First-principles data

We ran HSE06 ΔSCF on r2SCAN+rVV10 geometries on a surface Al atom (bonded to 3 O, and to C of the adsorbate; 0.3 Å above the adsorbate-free surface's top heavy atom) beside intact adsorbed BMe3 on bare α-Al2O3(0001) (coverage 0.73 per nm²) (remark: its lab check passed, but had no case like this) and found that its core-level Al 2p3/2 binding-energy shift (relative to the substrate's own line) is 0.41 eV.